1. SnSiC2 in P-4m2: HSE06@PBE calculated Eg 1.9 eV
2. monoclinic ordered Cd0.25Mg0.75Se in Cm, monoclinic: TPSS calculated Eg 2.1 eV